Simulation summary

## rhombohedral SrTaN2 [R-3m, No. 166], (10-14) facet
r2SCAN meta-GGA results
vacuum work function: 1.50 eV

## orthorhombic HoScHg [Pnma, No. 62], (101) facet
DFT (PBEsol) results
vacuum work function: 3.39 eV

## cubic ScHfPt6 [Fm-3m, No. 225], (100) facet
r2SCAN meta-GGA results
vacuum work function: 4.76 eV

## cubic Nb3W [Fm-3m, No. 225], (210) facet
r2SCAN meta-GGA results
vacuum work function: 3.97 eV